Calculated properties

Q: What does optB88-vdW//rev-vdW-DF2 give for splitting of Si(CH3)2(OH)* into co-products Si(CH3)2* and OH* on the (110) face of molybdenum (remark: the same calculation in rev-vdW-DF2 missed its lab check)?
A: The activation barrier relative to the adsorbed reactant is 0.50 eV.

Task: estimate the RPBE//rev-vdW-DF2 result for the reaction EtCpH* → (EtCp)* + H* on Ru(10-15) (EtCpH: 1-ethylcyclopentadiene).
Answer: activation barrier relative to the adsorbed reactant 0.58 eV and E_a,app (from the gas-phase reactant) -0.77 eV